{"compound": "Ni2Ti3O8 (nickel titanium oxide)", "space_group": "C2/m", "method": "HSE06", "calculated band gap [eV]": 3.1}
{"compound": "LuTeF", "space_group": "P-1", "system": "on the lattice of InTeF", "method": "mTASK", "calculated band gap [eV]": 3.2}
{"compound": "Y2BiO2 (yttrium bismuth oxide)", "space_group": "I4/mmm", "system": "+1.2% strain applied along the [100] axis", "method": "HSE06", "calculated band gap [eV]": 0.0, "experiment": "unstrained Y2BiO2 (I4/mmm): band gap = 0 eV (a metal, no gap)"}
{"compound": "AlGaS2Te", "space_group": "Imm2", "method": "r2SCAN0", "calculated band gap [eV]": 3.8}
{"compound": "ZnTe", "space_group": "P6422", "system": "-3% biaxial strain in the (10-10) plane", "method": "PBEsol", "calculated band gap [eV]": 0.4, "experiment": "unstrained ZnTe (cubic, F-43m): band gap = 2.26 eV (300 K)"}
{"compound": "VSn3Se8 (vanadium tin selenide)", "space_group": "P-3m1", "method": "HSE06+D3(BJ)", "calculated band gap [eV]": 0.0}
{"compound": "C4H10NO5Re", "space_group": "Pca2_1", "method": "TASK", "calculated band gap [eV]": 4.5}
{"compound": "Pt4AgPdGe2 (platinum silver palladium germanide)", "space_group": "Cm", "method": "HSE12s+SOC", "calculated band gap [eV]": 0.0}